Within PBEsol, a freestanding 1.2 nm thick membrane with (111) surface orientation, made of Ni in Fm-3m (6-layer slab at 300 K, current in the [1-21] direction) (remark: not checked against measurements) is found to have a conductance per unit width in the ballistic limit (Fermi energy shifted by -0.2 eV) of 24.6 G₀/nm, a conductance per unit width in the ballistic limit (Fermi energy shifted by -0.1 eV) of 24.2 G₀/nm, a conductance per unit width in the ballistic limit (Fermi energy shifted by +0.1 eV) of 25.1 G₀/nm and a conductance per unit width in the ballistic limit (Fermi energy shifted by +0.2 eV) of 22.5 G₀/nm.
A freestanding 0.66 nm thick membrane with (112) surface orientation, made of NbP in I41md (6 atomic planes, asymmetric terminations, Nb-terminated upper surface with an ordered array of 3.4 O adatoms per nm², 300 K, current parallel to [11-1]) was studied in r²SCAN (remark: not checked against measurements), where its ballistic electrical conductance per unit transverse length equals 1.92 G₀/nm, its Sharvin conductance per unit cross section G_Sh/A equals 0.227 ×10¹⁵ S/m², its area-normalized ballistic conductance relative to bulk equals 6.42 and its electrical conductivity normalized to the bulk value for the same constant relaxation time equals 3.41.
Within RPBE on rescaled r2SCAN geometries, a freestanding 0.2 nm thick membrane with (11-20) surface orientation, made of Ni2Al3 in P-3m1 (1 atom thick, at 300 K, current in the [1-100] direction) (remark: not checked against measurements) is found to have a conductance per unit width in the ballistic limit (Fermi energy shifted by -0.2 eV) of 2.10 G₀/nm, a conductance per unit width in the ballistic limit (Fermi energy shifted by -0.1 eV) of 2.70 G₀/nm, a conductance per unit width in the ballistic limit (Fermi energy shifted by +0.1 eV) of 2.99 G₀/nm and a conductance per unit width in the ballistic limit (Fermi energy shifted by +0.2 eV) of 2.94 G₀/nm.
A freestanding 0.62 nm thick membrane with (111) surface orientation, made of NiSi2 in Fm-3m (atomic layers: 6, termination: Si on Ni (both faces), unrelaxed first interlayer spacing: 0.78 Å, temperature: 300 K, current direction: [10-1]) was studied in r²SCAN (remark: not checked against measurements; magnetic here, unlike the bulk, perhaps spuriously; another spin state competes), where its conductance per unit width in the ballistic limit (Fermi energy shifted by -0.1 eV) equals 4.04 G₀/nm and its conductance per unit width in the ballistic limit (Fermi energy shifted by +0.1 eV) equals 4.40 G₀/nm.
Within PBEsol on rescaled r2SCAN geometries, a freestanding 3.08 nm thick membrane with (100) surface orientation, made of TaN in Fm-3m (14-layer slab at 300 K, current in the [011] direction) (remark: not checked against measurements; partly reconstructed from the ideal cut) is found to have a ballistic electrical conductance per unit transverse length of 60.0 G₀/nm, a Sharvin conductance per unit cross section G_Sh/A of 1.52 ×10¹⁵ S/m², an area-normalized ballistic conductance relative to bulk of 0.911 and an electrical conductivity normalized to the bulk value for the same constant relaxation time of 0.761.
Within r2SCAN on rescaled PBEsol geometries, a freestanding 4 nm thick membrane with (111) surface orientation, made of Co in Fm-3m (20-layer slab at 300 K, current in the [10-1] direction) (remark: not checked against measurements; a lower magnetic state may have been missed) is found to have a conductance per unit width in the ballistic limit (Fermi energy shifted by -0.2 eV) of 59.2 G₀/nm, a conductance per unit width in the ballistic limit (Fermi energy shifted by -0.1 eV) of 59.4 G₀/nm, a conductance per unit width in the ballistic limit (Fermi energy shifted by +0.1 eV) of 60.0 G₀/nm and a conductance per unit width in the ballistic limit (Fermi energy shifted by +0.2 eV) of 61.3 G₀/nm.
Within r²SCAN, a freestanding 0.7 nm thick membrane with (110) surface orientation, made of Nb in Im-3m (3 atomic planes, ordered array of 6.4 H adatoms per nm² on the upper surface, at 300 K, current flow in the [1-1-1] direction) (remark: not checked against measurements) is found to have a conductance per unit width in the ballistic limit (Fermi energy shifted by -0.2 eV) of 10.3 G₀/nm, a conductance per unit width in the ballistic limit (Fermi energy shifted by -0.1 eV) of 10.3 G₀/nm, a conductance per unit width in the ballistic limit (Fermi energy shifted by +0.1 eV) of 10.1 G₀/nm and a conductance per unit width in the ballistic limit (Fermi energy shifted by +0.2 eV) of 10.7 G₀/nm.
A freestanding 0.61 nm thick membrane with (110) surface orientation, made of Mo3Al in Pm-3n (atomic layers: 7, termination: Mo on Al (both faces), unrelaxed first interlayer spacing: 0.87 Å, temperature: 300 K, current direction: [1-10]) was studied in RPBE on rescaled r2SCAN geometries (remark: not checked against measurements; functionals differ widely on its moments), where its ballistic electrical conductance per unit transverse length equals 4.34 G₀/nm, its Sharvin conductance per unit cross section G_Sh/A equals 0.545 ×10¹⁵ S/m², its area-normalized ballistic conductance relative to bulk equals 1.11, its electrical conductivity normalized to the bulk value for the same constant relaxation time equals 0.433 and its relative contribution of the majority spin channel to the total ballistic conductance equals 49 %.
Within PBEsol + non-self-consistent spin-orbit coupling on rescaled r2SCAN geometries, a freestanding 0.52 nm thick membrane with (0001) surface orientation, made of Pt2Al3 in P-3m1 (atomic layers: 5, termination: Al on Pt (both faces), unrelaxed first interlayer spacing: 0.97 Å, temperature: 300 K, current direction: [1-100]) (remark: not checked against measurements) is found to have a ballistic electrical conductance per unit transverse length of 4.28 G₀/nm, a Sharvin conductance per unit cross section G_Sh/A of 0.639 ×10¹⁵ S/m², an area-normalized ballistic conductance relative to bulk of 1.35 and an electrical conductivity normalized to the bulk value for the same constant relaxation time of 1.11.
Within PBEsol + non-self-consistent spin-orbit coupling on rescaled r2SCAN geometries, a freestanding 2.33 nm thick membrane with (110) surface orientation, made of OsAl in Pm-3m (11-layer slab at 300 K, current in the [001] direction) (remark: not checked against measurements) is found to have a conductance per unit width in the ballistic limit (Fermi energy shifted by -0.2 eV) of 32.5 G₀/nm, a conductance per unit width in the ballistic limit (Fermi energy shifted by -0.1 eV) of 32.2 G₀/nm, a conductance per unit width in the ballistic limit (Fermi energy shifted by +0.1 eV) of 30.5 G₀/nm and a conductance per unit width in the ballistic limit (Fermi energy shifted by +0.2 eV) of 28.0 G₀/nm.
A freestanding 0.93 nm thick membrane with (010) surface orientation, made of RhSi in Pnma (6-layer slab at 300 K, current in the [001] direction) was studied in r²SCAN (remark: not checked against measurements), where its conductance per unit width in the ballistic limit (Fermi energy shifted by -0.2 eV) equals 2.58 G₀/nm, its conductance per unit width in the ballistic limit (Fermi energy shifted by -0.1 eV) equals 2.24 G₀/nm, its conductance per unit width in the ballistic limit (Fermi energy shifted by +0.1 eV) equals 2.29 G₀/nm and its conductance per unit width in the ballistic limit (Fermi energy shifted by +0.2 eV) equals 2.61 G₀/nm.
Within r²SCAN, a free-standing 1.34 nm thick (0001) film of Re in P63/mmc (6 atomic layers, 300 K, current along [11-20]) (remark: not checked against measurements) is found to have a ballistic electrical conductance per unit transverse length of 19.9 G₀/nm, a Sharvin conductance per unit cross section G_Sh/A of 1.15 ×10¹⁵ S/m², an area-normalized ballistic conductance relative to bulk of 1.04 and an electrical conductivity normalized to the bulk value for the same constant relaxation time of 1.13.
Within RPBE on rescaled r2SCAN geometries, a freestanding 0.86 nm thick membrane with (010) surface orientation, made of PdSi in Pnma (5-layer slab at 300 K, current in the [001] direction) (remark: not checked against measurements) is found to have a conductance per unit width in the ballistic limit (Fermi energy shifted by -0.2 eV) of 3.71 G₀/nm, a conductance per unit width in the ballistic limit (Fermi energy shifted by -0.1 eV) of 3.90 G₀/nm, a conductance per unit width in the ballistic limit (Fermi energy shifted by +0.1 eV) of 4.15 G₀/nm and a conductance per unit width in the ballistic limit (Fermi energy shifted by +0.2 eV) of 3.63 G₀/nm.
A free-standing 0.64 nm thick (111) film of TaC in Fm-3m (5 atomic layers, both faces Ta-terminated, 300 K, current along [1-21]) was studied in r²SCAN (remark: not checked against measurements), where its ballistic electrical conductance per unit transverse length equals 6.46 G₀/nm, its Sharvin conductance per unit cross section G_Sh/A equals 0.776 ×10¹⁵ S/m², its area-normalized ballistic conductance relative to bulk equals 0.701 and its electrical conductivity normalized to the bulk value for the same constant relaxation time equals 0.353.
Within RPBE on rescaled r2SCAN geometries, a free-standing 1.27 nm thick (110) film of Al3Zr in I4/mmm (D023 structure, 9 atomic layers, both faces Al-terminated, 300 K, current along [1-1-1]) (remark: not checked against measurements) is found to have a conductance per unit width in the ballistic limit (Fermi energy shifted by -0.2 eV) of 4.98 G₀/nm, a conductance per unit width in the ballistic limit (Fermi energy shifted by -0.1 eV) of 5.04 G₀/nm, a conductance per unit width in the ballistic limit (Fermi energy shifted by +0.1 eV) of 5.00 G₀/nm and a conductance per unit width in the ballistic limit (Fermi energy shifted by +0.2 eV) of 5.17 G₀/nm.
Within r²SCAN, a freestanding 2.86 nm thick membrane with (001) surface orientation, made of Ru2Al3 in I4/mmm (atomic layers: 20, termination: Al on Ru (both faces), unrelaxed first interlayer spacing: 1.26 Å, temperature: 300 K, current direction: [010]) (remark: not checked against measurements) is found to have a ballistic electrical conductance per unit transverse length of 17.9 G₀/nm, a Sharvin conductance per unit cross section G_Sh/A of 0.486 ×10¹⁵ S/m², an area-normalized ballistic conductance relative to bulk of 0.996 and an electrical conductivity normalized to the bulk value for the same constant relaxation time of 1.01.
Within PBEsol + non-self-consistent spin-orbit coupling on rescaled r2SCAN geometries, a freestanding 3.08 nm thick membrane with (001) surface orientation, made of Pt2Si in I4/mmm (21 atomic planes, both outermost planes Si, [110] transport at 300 K) (remark: not checked against measurements) is found to have a conductance per unit width in the ballistic limit (Fermi energy shifted by -0.2 eV) of 15.4 G₀/nm, a conductance per unit width in the ballistic limit (Fermi energy shifted by -0.1 eV) of 15.9 G₀/nm, a conductance per unit width in the ballistic limit (Fermi energy shifted by +0.1 eV) of 13.7 G₀/nm and a conductance per unit width in the ballistic limit (Fermi energy shifted by +0.2 eV) of 14.3 G₀/nm.
A free-standing 5.01 nm thick (100) film of Ir in Fm-3m (26 atomic layers, 300 K, current along [001]) was studied in r²SCAN (remark: not checked against measurements), where its ballistic electrical conductance per unit transverse length equals 111 G₀/nm, its Sharvin conductance per unit cross section G_Sh/A equals 1.71 ×10¹⁵ S/m², its area-normalized ballistic conductance relative to bulk equals 0.845 and its electrical conductivity normalized to the bulk value for the same constant relaxation time equals 0.717.
Within PBEsol on rescaled r2SCAN geometries, a freestanding 0.46 nm thick membrane with (111) surface orientation, made of Mo in Im-3m (5-layer slab at 300 K, current in the [1-21] direction) (remark: not checked against measurements; very sensitive to the Fermi level) is found to have a ballistic electrical conductance per unit transverse length of 1.56 G₀/nm, a Sharvin conductance per unit cross section G_Sh/A of 0.268 ×10¹⁵ S/m², an area-normalized ballistic conductance relative to bulk of 0.209 and an electrical conductivity normalized to the bulk value for the same constant relaxation time of 0.0713.
A free-standing 1.13 nm thick (112) film of NbAs in I41md (10 atomic layers, unlike faces with the top one Nb-terminated, with 3.2 H atoms/nm² adsorbed in an ordered layer on the top face, 300 K, current along [11-1]) was studied in PBEsol + non-self-consistent spin-orbit coupling on rescaled r2SCAN geometries (remark: not checked against measurements; functionals differ widely on its moments), where its conductance per unit width in the ballistic limit (Fermi energy shifted by -0.2 eV) equals 1.80 G₀/nm, its conductance per unit width in the ballistic limit (Fermi energy shifted by -0.1 eV) equals 2.62 G₀/nm, its conductance per unit width in the ballistic limit (Fermi energy shifted by +0.1 eV) equals 3.18 G₀/nm and its conductance per unit width in the ballistic limit (Fermi energy shifted by +0.2 eV) equals 2.72 G₀/nm.
Within r²SCAN, a freestanding 0.73 nm thick membrane with (001) surface orientation, made of HfSi2 in Cmcm (4-layer slab at 300 K, current in the [100] direction) (remark: not checked against measurements) is found to have a conductance per unit width in the ballistic limit (Fermi energy shifted by -0.2 eV) of 4.73 G₀/nm, a conductance per unit width in the ballistic limit (Fermi energy shifted by -0.1 eV) of 3.93 G₀/nm, a conductance per unit width in the ballistic limit (Fermi energy shifted by +0.1 eV) of 3.59 G₀/nm and a conductance per unit width in the ballistic limit (Fermi energy shifted by +0.2 eV) of 3.57 G₀/nm.
Within r²SCAN, a freestanding 0.98 nm thick membrane with (100) surface orientation, made of Nb3Al in Pm-3n (7 atomic layers thick, two Al/Nb-terminated surfaces, T = 300 K, current parallel to the more resistive in-plane <100> axis) (remark: not checked against measurements; magnetic here, unlike the bulk, perhaps spuriously; functionals differ widely on its moments) is found to have a ballistic electrical conductance per unit transverse length of 5.03 G₀/nm, a Sharvin conductance per unit cross section G_Sh/A of 0.399 ×10¹⁵ S/m², an area-normalized ballistic conductance relative to bulk of 0.414, an electrical conductivity normalized to the bulk value for the same constant relaxation time of 0.283 and a relative contribution of the majority spin channel to the total ballistic conductance of 54 %.
A freestanding 4.09 nm thick membrane with (110) surface orientation, made of WSi2 in I4/mmm (18-layer slab at 300 K, current in the [1-1-1] direction) was studied in PBEsol on rescaled r2SCAN geometries (remark: not checked against measurements), where its conductance per unit width in the ballistic limit (Fermi energy shifted by -0.2 eV) equals 13.8 G₀/nm, its conductance per unit width in the ballistic limit (Fermi energy shifted by -0.1 eV) equals 12.3 G₀/nm, its conductance per unit width in the ballistic limit (Fermi energy shifted by +0.1 eV) equals 13.0 G₀/nm and its conductance per unit width in the ballistic limit (Fermi energy shifted by +0.2 eV) equals 12.2 G₀/nm.
A freestanding 3.12 nm thick membrane with (111) surface orientation, made of AuAl2 in Fm-3m (atomic layers: 27, termination: Al on Au (both faces), unrelaxed first interlayer spacing: 0.87 Å, temperature: 300 K, current direction: [1-21]) was studied in RPBE on rescaled r2SCAN geometries (remark: not checked against measurements), where its conductance per unit width in the ballistic limit (Fermi energy shifted by -0.2 eV) equals 23.9 G₀/nm, its conductance per unit width in the ballistic limit (Fermi energy shifted by -0.1 eV) equals 23.0 G₀/nm, its conductance per unit width in the ballistic limit (Fermi energy shifted by +0.1 eV) equals 22.5 G₀/nm and its conductance per unit width in the ballistic limit (Fermi energy shifted by +0.2 eV) equals 22.2 G₀/nm.
Within PBEsol + non-self-consistent spin-orbit coupling on rescaled r2SCAN geometries, a free-standing 1.13 nm thick (11-20) film of MoP in P-6m2 (7 atomic layers, with 5.6 Cl atoms/nm² adsorbed in an ordered layer on the top face, 300 K, current along [1-100]) (remark: not checked against measurements; functionals differ widely on its moments; the adsorbed atoms are so close that they probably repel and overlap; run without spin, though it may be magnetic) is found to have a conductance per unit width in the ballistic limit (Fermi energy shifted by -0.2 eV) of 3.56 G₀/nm, a conductance per unit width in the ballistic limit (Fermi energy shifted by -0.1 eV) of 3.77 G₀/nm, a conductance per unit width in the ballistic limit (Fermi energy shifted by +0.1 eV) of 3.92 G₀/nm and a conductance per unit width in the ballistic limit (Fermi energy shifted by +0.2 eV) of 4.55 G₀/nm.
A freestanding 1.03 nm thick membrane with (0001) surface orientation, made of Pd2Al3 in P-3m1 (atomic layers: 10, termination: Al on Pd (both faces), unrelaxed first interlayer spacing: 1.02 Å, temperature: 300 K, current direction: [1-100]) was studied in PBEsol + non-self-consistent spin-orbit coupling on rescaled r2SCAN geometries (remark: not checked against measurements), where its ballistic electrical conductance per unit transverse length equals 7.03 G₀/nm, its Sharvin conductance per unit cross section G_Sh/A equals 0.529 ×10¹⁵ S/m², its area-normalized ballistic conductance relative to bulk equals 0.934 and its electrical conductivity normalized to the bulk value for the same constant relaxation time equals 0.985.
Within r²SCAN, a free-standing 0.29 nm thick (110) film of Ta2Si in I4/mcm (3 atomic layers, both faces Ta-terminated and cut 0.75 Å above the next Si layer, 300 K, current along [001]) (remark: not checked against measurements; the relaxation wasn't fully converged; magnetic here, unlike the bulk, perhaps spuriously; functionals differ widely on its moments) is found to have a ballistic electrical conductance per unit transverse length of 3.23 G₀/nm, a Sharvin conductance per unit cross section G_Sh/A of 0.861 ×10¹⁵ S/m², an area-normalized ballistic conductance relative to bulk of 1.66, an electrical conductivity normalized to the bulk value for the same constant relaxation time of 1.68 and a relative contribution of the majority spin channel to the total ballistic conductance of 46 %.
Within PBEsol + non-self-consistent spin-orbit coupling on rescaled r2SCAN geometries, a free-standing 1.68 nm thick (10-10) film of Pd2Si in P-62m (21 atomic layers, both faces Pd-terminated and cut 0.34 Å above the next Si layer, 300 K, current along [0001]) (remark: not checked against measurements) is found to have a conductance per unit width in the ballistic limit (Fermi energy shifted by -0.2 eV) of 8.58 G₀/nm, a conductance per unit width in the ballistic limit (Fermi energy shifted by -0.1 eV) of 7.11 G₀/nm, a conductance per unit width in the ballistic limit (Fermi energy shifted by +0.1 eV) of 7.22 G₀/nm and a conductance per unit width in the ballistic limit (Fermi energy shifted by +0.2 eV) of 7.43 G₀/nm.
A free-standing 0.43 nm thick (111) film of IrAl in Pm-3m (5 atomic layers, both faces Al-terminated, 300 K, current along [1-21]) was studied in r²SCAN (remark: not checked against measurements), where its ballistic electrical conductance per unit transverse length equals 3.57 G₀/nm, its Sharvin conductance per unit cross section G_Sh/A equals 0.640 ×10¹⁵ S/m², its area-normalized ballistic conductance relative to bulk equals 2.07 and its electrical conductivity normalized to the bulk value for the same constant relaxation time equals 1.06.
A free-standing 1.82 nm thick (110) film of TiSi2 in Cmcm (32 atomic layers, both faces Si-terminated and cut 0.40 Å above the next Si layer, 300 K, current along [1-10]) was studied in r²SCAN (remark: not checked against measurements), where its ballistic electrical conductance per unit transverse length equals 4.67 G₀/nm, its Sharvin conductance per unit cross section G_Sh/A equals 0.199 ×10¹⁵ S/m², its area-normalized ballistic conductance relative to bulk equals 0.836 and its electrical conductivity normalized to the bulk value for the same constant relaxation time equals 0.572.
Within PBEsol + non-self-consistent spin-orbit coupling on rescaled r2SCAN geometries, a free-standing 2.83 nm thick (001) film of Os2Al3 in I4/mmm (20 atomic layers, both faces Al-terminated and cut 1.26 Å above the next Os layer, 300 K, current along [010]) (remark: not checked against measurements) is found to have a conductance per unit width in the ballistic limit (Fermi energy shifted by -0.2 eV) of 29.0 G₀/nm, a conductance per unit width in the ballistic limit (Fermi energy shifted by -0.1 eV) of 24.2 G₀/nm, a conductance per unit width in the ballistic limit (Fermi energy shifted by +0.1 eV) of 17.3 G₀/nm and a conductance per unit width in the ballistic limit (Fermi energy shifted by +0.2 eV) of 14.7 G₀/nm.
A freestanding 1.67 nm thick membrane with (100) surface orientation, made of PtAl2 in Fm-3m (11 atomic planes, both outermost planes Al, [011] transport at 300 K) was studied in PBEsol + non-self-consistent spin-orbit coupling on rescaled r2SCAN geometries (remark: not checked against measurements), where its ballistic electrical conductance per unit transverse length equals 14.6 G₀/nm, its Sharvin conductance per unit cross section G_Sh/A equals 0.676 ×10¹⁵ S/m², its area-normalized ballistic conductance relative to bulk equals 0.789 and its electrical conductivity normalized to the bulk value for the same constant relaxation time equals 0.657.